Computed values

hexagonal Mn3Ge (P63/mmc), double counting: fixed, bands: r2scan, kelvin: 600 by r2SCAN+DMFT at 600 K with a fixed double counting, paramagnetic, with an assumed rate for phonons => ρ_DMFT(600 K) 175 uOhm cm, DMFT thermopower in the paramagnetic state at 600 K 4 uV/K
Fe3Co2NiSi2 (iron cobalt nickel silicide) (Amm2, no. 38) by r2SCAN+DMFT at 600 K with a fixed double counting, paramagnetic, with an assumed rate for phonons => ρ_DMFT(600 K) 109 uOhm cm
intermetallic Fe5Ga (Cmmm, no. 65) by r2SCAN+DMFT at 600 K with a fixed double counting, paramagnetic, with an assumed rate for phonons => ρ_DMFT(600 K) 115 uOhm cm, S (DMFT, 600 K) 6 uV/K
VO (vanadium oxide) (R-3, no. 148), double counting: following, bands: r2scan, kelvin: 600 by r2SCAN+DMFT at 600 K, paramagnetic, with an assumed rate for phonons => ρ_DMFT(600 K) 267 uOhm cm, S (DMFT, 600 K) -4 uV/K
antiperovskite CuMn3N (Pm-3m, no. 221), double counting: fixed, bands: r2scan, kelvin: 600 by r2SCAN+DMFT at 600 K with a fixed double counting, paramagnetic, with an assumed rate for phonons => ρ_DMFT(600 K) 222 uOhm cm, DMFT thermopower in the paramagnetic state at 600 K -1 uV/K
Ni12O13 (nickel oxide) (R-3, no. 148), double counting: following, bands: r2scan, kelvin: 600 by r2SCAN+DMFT at 600 K, paramagnetic, with an assumed rate for phonons => ρ_DMFT(600 K) 336 uOhm cm, S (DMFT, 600 K) 50 uV/K
NaLaCo4P4 (sodium lanthanum cobalt phosphide) (P4/mmm, no. 123) by r2SCAN+DMFT at 600 K with a fixed double counting, paramagnetic, with an assumed rate for phonons (remark: with mostly assumed scattering) => ρ_DMFT(600 K) 57 uOhm cm, S (DMFT, 600 K) -4 uV/K
CsFe4Te4 (cesium iron telluride) (C2/m, no. 12) by r2SCAN+DMFT at 600 K with a fixed double counting, paramagnetic, with an assumed rate for phonons => ρ_DMFT(600 K) 793 uOhm cm, DMFT thermopower in the paramagnetic state at 600 K -16 uV/K
RuVO4 (ruthenium vanadium oxide) (P-42_1m, no. 113), double counting: following, bands: r2scan, kelvin: 600 by r2SCAN+DMFT at 600 K, paramagnetic, with an assumed rate for phonons => ρ_DMFT(600 K) 406 uOhm cm
Cu3NiO6 (copper nickel oxide) (Cmmm, no. 65) by r2SCAN+DMFT at 600 K, paramagnetic, with an assumed rate for phonons (remark: with mostly assumed scattering) => ρ_DMFT(600 K) 81 uOhm cm, S (DMFT, 600 K) -3 uV/K
Ti6MnFe14Si7 (R-3), double counting: fixed, bands: r2scan, kelvin: 600 by r2SCAN+DMFT at 600 K with a fixed double counting, paramagnetic, with an assumed rate for phonons => ρ_DMFT(600 K) 1034 uOhm cm
FeSn2 (I4/mcm), double counting: fixed, bands: r2scan, kelvin: 600 by r2SCAN+DMFT at 600 K with a fixed double counting, paramagnetic, with an assumed rate for phonons => ρ_DMFT(600 K) 136 uOhm cm
intermetallic ScCo2In (Pmma, no. 51), double counting: fixed, bands: r2scan, kelvin: 600 by r2SCAN+DMFT at 600 K with a fixed double counting, paramagnetic, with an assumed rate for phonons (remark: with mostly assumed scattering) => ρ_DMFT(600 K) 71 uOhm cm
NiVO2 (nickel vanadium oxide) (P2_1/m, no. 11), double counting: following, bands: r2scan, kelvin: 600 by r2SCAN+DMFT at 600 K, paramagnetic, with an assumed rate for phonons => ρ_DMFT(600 K) 235 uOhm cm
intermetallic CoNiCu2 (P-6m2, no. 187), double counting: fixed, bands: r2scan, kelvin: 600 by r2SCAN+DMFT at 600 K with a fixed double counting, paramagnetic, with an assumed rate for phonons (remark: with mostly assumed scattering) => ρ_DMFT(600 K) 40 uOhm cm
intermetallic Fe5Co24 (I-43m, no. 217) by r2SCAN+DMFT at 600 K with a fixed double counting, paramagnetic, with an assumed rate for phonons => ρ_DMFT(600 K) 62 uOhm cm, DMFT thermopower in the paramagnetic state at 600 K 2 uV/K
ErCoGe (erbium cobalt germanide) (P-62m, no. 189), double counting: fixed, bands: r2scan, kelvin: 600 by r2SCAN+DMFT at 600 K with a fixed double counting, paramagnetic, with an assumed rate for phonons (remark: with mostly assumed scattering) => ρ_DMFT(600 K) 109 uOhm cm
Co8Ni (I4/mmm), double counting: fixed, bands: r2scan, kelvin: 600 by r2SCAN+DMFT at 600 K with a fixed double counting, paramagnetic, with an assumed rate for phonons => ρ_DMFT(600 K) 25 uOhm cm
Cr3N2 (chromium nitride) (I4/mmm, no. 139), double counting: following, bands: r2scan, kelvin: 600 by r2SCAN+DMFT at 600 K, paramagnetic, with an assumed rate for phonons => ρ_DMFT(600 K) 137 uOhm cm, S (DMFT, 600 K) -5 uV/K
epsilon-Mn4N by r2SCAN+DMFT at 600 K with a fixed double counting, paramagnetic, with an assumed rate for phonons => ρ_DMFT(600 K) 217 uOhm cm, DMFT thermopower in the paramagnetic state at 600 K -2 uV/K
BaCrMoO6Sr (F-43m, no. 216), double counting: following, bands: r2scan, kelvin: 600 by r2SCAN+DMFT at 600 K, paramagnetic, with an assumed rate for phonons => ρ_DMFT(600 K) 462 uOhm cm, S (DMFT, 600 K) -30 uV/K
intermetallic Li3Mn3Sn2 (Pn-3m, no. 224), double counting: fixed, bands: r2scan, kelvin: 600 by r2SCAN+DMFT at 600 K with a fixed double counting, paramagnetic, with an assumed rate for phonons => ρ_DMFT(600 K) 544 uOhm cm, DMFT thermopower in the paramagnetic state at 600 K -29 uV/K
Co2As (cobalt arsenide) (Amm2, no. 38), double counting: fixed, bands: r2scan, kelvin: 600 by r2SCAN+DMFT at 600 K with a fixed double counting, paramagnetic, with an assumed rate for phonons => ρ_DMFT(600 K) 112 uOhm cm
intermetallic MnBe3 (P6_3/mmc, no. 194), double counting: fixed, bands: r2scan, kelvin: 600 by r2SCAN+DMFT at 600 K with a fixed double counting, paramagnetic, with an assumed rate for phonons => ρ_DMFT(600 K) 114 uOhm cm